CH3NH2 adsorbed on Mo(321) was studied in RPBE//rev-vdW-DF2 (remark: the same calculation in rev-vdW-DF2 missed its lab check), where its binding energy to the surface (negative if bound) equals -0.78 eV and its formation energy taking CH4(g), NH3(g) and H2(g) as reference states equals 0.38 eV.

Within RPA@PBEsol//r2SCAN+rVV10, H2S adsorbed on diamond(100)-(2×1), with one H on each dimer atom (coverage 0.99 per nm², intact) (remark: not checked against measurements) is found to have a ΔE_ads (negative means binding) of -0.11 eV.

Within r2SCAN+rVV10 in VASP, Sn(NMe2)4 adsorbed on β-Si3N4(0001) with 6.0 F and 6.0 NH per nm² (non-dissociative adsorption, θ = 0.67 nm⁻²) (remark: not checked against measurements) is found to have a ΔE_ads (negative means binding) of -0.73 eV.

NMe3 adsorbed on amorphous SiO2 with 2.1 OSiMe3 and 2.1 OH per nm² (non-dissociative adsorption, θ = 0.69 nm⁻²) was studied in r2SCAN+rVV10 (remark: not checked against measurements; one small patch, and a learned potential made the glass; the surface is metastable, as it has a lower form), where its ΔE_ads (negative means binding) equals -0.43 eV.